Calculated properties

Q: What does r2SCAN meta-GGA give for Ru2Ir5Co5 (space group No. 156) ((0001) plane strained biaxially by -2.25%)?
A: The net spin moment is 0.9 μ_B/atom.

Q: What does DFT (PBE) give for Co4Zr2Si5 (space group No. 72)?
A: The net spin moment is 0.0 μ_B/atom.